When BN [F-43m] is calculated with r²SCAN (remark: signs depend on the cell's orientation), the electronic part of the linear electro-optic coefficient r41 is -0.50 pm/V.
We ran r²SCAN and r²SCAN+rVV10 on orthorhombic SiNF [Pmn2_1] (remark: signs depend on the cell's orientation) and found that its electronic part of the linear electro-optic coefficient r33 is -0.27 pm/V.